PBEsol ΔSCF on r²SCAN+rVV10 geometries predicts that a surface Ti atom (bonded to 5 N, and to Si of the adsorbate; 0.1 Å below the adsorbate-free surface's top heavy atom; one of 2 alike) beside the adsorbed product of the step Si2Cl6 → SiCl3* + SiCl3* (SiCl3 = trichlorosilyl) on clean (100)-oriented TiN surface (surface coverage 0.86 nm⁻²) (remark: its lab check passed, but had no case like this; its calibration, in a metal, may not carry over; the product may have lower forms) has a Ti 2p3/2 binding energy (referenced to the Fermi level, calibrated to one measured line) of 454.73 eV.

HSE06 ΔSCF on r²SCAN+rVV10 geometries predicts that a surface Ti atom (bonded to 6 O; 1.4 Å below the adsorbate-free surface's top heavy atom) beside intact adsorbed Si(nPr)(OMe)3 on hydroxylated anatase TiO2(001), with 4.7 terminal OH per nm² (coverage 0.78 per nm²) (remark: its lab check passed, but had no case like this; the real surface's full reconstruction is left out; its calibration, in a metal, may not carry over; less sure for a transition metal in a compound) has a Ti 2p3/2 binding energy (referenced to the vacuum level of the adsorbate-free surface, calibrated to one measured line) of 463.59 eV.